DFT results

1. NiSiO4 in P-3m1, temperature: 600, bands: hse06, doping: 21: r²SCAN's bands fitted to HSE06's (with spin-orbit coupling) band gap of the bands used, in HSE06 with spin-orbit coupling, negative for an overlap 2.71 eV
2. CaC2 in Pa-3, temperature: 600, bands: hse06, doping: 21: r²SCAN's bands fitted to HSE06's (with spin-orbit coupling) band gap of the bands used, in HSE06 with spin-orbit coupling, negative for an overlap 4.59 eV